Crystal & Case & Method & Remark & Result \\
\hline
O vacancy in an Mo(110)/monoclinic HfO$_{2}$(010)/Mo(110) stack with 5.6 more O per nm² & site in the monoclinic-phase HfO$_{2}$ film with 4 Hf bonds, 9.5 Å from the electrode's outermost plane at interface 2, 9.4×10¹³ cm⁻² & r2SCAN & one site in one model & defect charge state q at the Fermi level of the electrode 0.00 e; defect-induced gain in Bader electrons of the electrode 0.00; shortest Hf-Hf distance across the vacancy 3.39 Å \\
the gas-phase ligand exchange Ni(CH2CHCH2)Cp + AlH3 → NiHCp + AlH2(CH2CHCH2) & - & ωB97M-V//ωB97X-D3(BJ) & not checked against measurements; spin-contaminated & ΔH$_{TS}$ (298 K, singlet, step 1 of 2, vs. separated reactants) -2.9 kJ mol⁻¹ \\
α-cristobalite SiO$_{2}$(101) with a single-silanol density of 4.9 nm⁻² & band of the symmetric Mo-Cl stretch of Cl bonded to Mo (one mode per cell) at the reacting site before the step O-MoCl4* + NH3 → O-MoCl3(NH2)* + HCl (earlier: MoCl5 binds at O-H and loses Cl as HCl), computational cell 1.6 nm² in area & rev-vdW-DF2 & such values missed their lab check in r2SCAN+rVV10 & harmonic normal-mode frequency 392 cm-1 \\
reaction CNC(CH3)NCHO* + O* → CNC(CH3)NCO* + OH* on the Ir(111) surface & - & RPBE//rev-vdW-DF2 & - & activation barrier with respect to the separately adsorbed reactants 2.11 eV \\
La in place of Hf paired with a vacancy of O at the 180° domain wall on (010) in polar orthorhombic (Pca21) HfO2 & with the tetragonal pattern reversed and the polar layers in register, which is locally Pbca, charge +1, defect at (0, 0, 0) and (0.25, -0.25, 0.25) of the non-polar parent's cell, 3-fold O site, one defect per 53 Å² of wall & LDA on r2SCAN+rVV10 geometries & not checked against measurements; the defect's form is only metastable; uncorrected for its images' field, which can attract the wall & abs(ΔE) between the two domains 0.301 eV \\
amorphous Ta$_{2}$O$_{5}$ with 4.7 OH/nm² & reaction O-H* + HfCp2Cl2 → O-Hf(C5H5)Cl2* + CpH (HfCp2Cl2 = dichlorobis(cyclopentadienyl)hafnium), 1.27 nm² of surface per supercell & r2SCAN+rVV10 & this method missed its lab check on barriers; one patch of a glass that a learned potential made; the slab has a lower form & activation energy E$_{a}$ referenced to the adsorbed state 1.06 eV; ΔE$_{TS}$ (vs. separated reactants) -0.42 eV \\
elementary step *MoOBr$_{4}$ → *MoOBr$_{3}$ + *Br on tetragonal-phase MoSi$_{2}$(110) with mixed Mo/Si termination & - & harmonic transition-state theory on RPBE//rev-vdW-DF2 & the barrier may be too low, as DFT didn't follow the whole path & log10(k$_{f}$/s⁻¹) at 200 °C 9.3; log10(k$_{f}$/s⁻¹) at 300 °C 9.9; log10(k$_{f}$/s⁻¹) at 400 °C 10.3; log₁₀(k_−1/s⁻¹), reverse step, per site with θ = 1 for each reacting adsorbate, T = 300 °C 4.1; log₁₀ of the surface reaction probability per collision from the gas phase at 300 °C 0.0 \\
adlayer of NH$_{2}$ on the Si-terminated (011) surface of MnP-type RhSi (lattice parameters b < a < c) & slab area 1.58 × 10⁻¹⁴ cm² per cell & r2SCAN+rVV10//rev-vdW-DF2 & not checked against measurements; lies above a mixture of thinner and denser layers in rev-vdW-DF2 & average formation energy per adsorbate with respect to NH$_{3}$ and H$_{2}$ gases, 6.3 adsorbates/nm² -0.70 eV \\